Simulation summary

RPA@r²SCAN predicts that stishovite (silica) has a relative total energy (Pa-3 phase taken as zero) of -384.8 meV atom⁻¹.
SCAN predicts that carbon dioxide [Fm-3m, No. 225] (remark: doubtful: it includes the strain energy of another functional's geometry) has a relative total energy (Pa-3 phase taken as zero) of 3834 meV atom⁻¹.
BLYP gives molybdenum dioxide [C2/m, No. 12] (remark: doubtful: it includes the strain energy of another functional's geometry) a relative total energy (Pa-3 phase taken as zero) of -59.49 meV atom⁻¹.
LDA (VWN) gives MgSe2 [P-3m1, No. 164] (remark: doubtful: it includes the strain energy of another functional's geometry) a relative total energy (Pa-3 phase taken as zero) of 411.6 meV atom⁻¹.
r2SCAN gives zinc peroxide [I41/amd, No. 141] a relative total energy (Pa-3 phase taken as zero) of 631.8 meV atom⁻¹.
r²SCAN+rVV10 predicts that carbon ditelluride [Pbcn, No. 60] has a relative total energy (Pa-3 phase taken as zero) of 1.07 meV atom⁻¹.